Within SevenNet-0 (machine-learned potential), RbScO2 (P4/nmm) (at 3 GPa) is found to have a relative enthalpy ΔH vs. the P63/mmc polymorph of 44.52 meV per atom.